* amorphous InGaZnO₄ with a low mass density of 5.24 g cm⁻³, In atom (bonded to 4 O; 3.98 Å from the defect) at an O vacancy (charge 0; the missing O was bonded to 2 Ga and 1 Zn; nearest metals Zn at 1.5 Å, Ga at 1.5 Å, Ga at 2.6 Å, In at 3.3 Å and In at 3.8 Å): r2SCAN meta-GGA (remark: such values missed their lab check, which had only other elements; a learned potential made the glass; includes a lasting rearrangement of the glass) ¹¹⁵In quadrupolar coupling constant C_Q 339 MHz, electric field gradient asymmetry parameter 0.63